Computed values

r2SCAN ΔSCF on r2SCAN+rVV10 geometries predicts that a surface Co atom (bonded to 7 Si, and to Br of the adsorbate; 0.5 Å below the adsorbate-free surface's top heavy atom; one of 2 alike) beside reacted Br2 (split into 2 × Br (on Co and Si)) on clean Si-Co-Si trilayer-terminated CoSi2(111) (at a coverage of 0.91/nm²) (remark: its lab check passed, but had no case like this; its calibration, in a metal, may not carry over; other products may be lower) has a core-level Co 2p3/2 binding energy (from the Fermi level, calibrated to one measured line) of 778.23 eV. optB88-vdW//rev-vdW-DF2 predicts that atomic Co adsorbed on Co/Si-terminated CoSi(100) precovered with 12.8 Si per nm² (1.56 nm² cell) (remark: the same calculation in rev-vdW-DF2 missed its lab check on clean surfaces; the surface itself rearranges; the layer rearranges into a higher form than its reference, and a lower one may exist) has a formation energy (against Co(s)) of -0.16 eV.